Calculated properties

OsReWB (Cmc2$_1$) was studied in r²SCAN, where its formation energy equals -0.16 eV per atom. MnRb$_2$Cl$_5$ (P4/nmm) was studied in r2SCAN+U+rVV10, where its formation energy equals -1.80 eV per atom. Measurements on AgI (F-43m) find a formation enthalpy of -14.91 kcal/mol (zinc blende (γ)). zinc-blende silver iodide was studied in r2SCAN+rVV10, where its formation energy equals -0.25 eV per atom. Cr$_2$CoSe$_4$ (C2/m) was studied in r²SCAN, where its formation energy equals -0.68 eV per atom. Fe$_5$NaO$_8$ (R$\bar{3}$m) was studied in r2SCAN+U, where its formation energy equals -1.70 eV per atom. As measured, KBH4 (F-43m) has a formation enthalpy of -227 kJ/mol (cubic, 298 K). Within r²SCAN, cubic potassium borohydride (F$\bar{4}$3m) is found to have a formation energy of -0.45 eV per atom. VHgAgO$_4$ (Fdd2) was studied in r2SCAN+U, where its formation energy equals -1.38 eV per atom. Within r²SCAN, AlNiMgSc (Cmc2$_1$) is found to have a formation energy of -0.39 eV per atom. Ge$_3$Sb$_2$As$_4$Te (R3m) was studied in vdW-DF3-opt2, where its formation energy equals 0.03 eV per atom. OH2I2 (C2/m) (no spin) was studied in r2SCAN+D4, where its formation energy equals -0.55 eV per atom. Within r2SCAN+rVV10, Tl$_2$RbSbF$_6$ (P1) is found to have a formation energy of -2.39 eV per atom. SrCs$_4$Cl$_6$ (R$\bar{3}$c) was studied in r2SCAN+rVV10, where its formation energy equals -2.50 eV per atom.